Simulation summary

Compound	Theory	Relative permittivity ε$_{r}$ (electronic contribution, averaged over directions)	Orientationally averaged refractive index in the long-wavelength limit	experiment
neighborite (NaMgF$_{3}$)	r2SCAN+D4	1.902	1.379	refractive index = 1.364 (neighborite, at 589 nm, mean index)